DFT results

crystal, symmetry, theory, incompressibility [GPa]
orthorhombic Ca₂Ni₅Si₄, "Fmmm, no. 69", r2SCAN, 114
Ca3Ni4B4N3, I4/mmm, r2SCAN, 152
orthorhombic Ca₂Pd₂Ag, "Immm, no. 71", r2SCAN, 70
Mn(OH)Cl, Pnma, r2SCAN+U+rVV10, 41